When a Bi substitutional on As in Sb₃AsSe₆ in P2₁/m (1/4 substitution) is calculated with HISS, the calculated largest gap near E_F is 0.701 eV and the calculated HOMO-LUMO gap is 0.701 eV.